PtCo$_{3}$N (Pm-3m) by OFR2 => ΔE$_{f}$ -0.10 eV atom⁻¹
SnZnAuTi (Pmmm) by DFT-HSE06 => ΔE$_{f}$ -0.29 eV atom⁻¹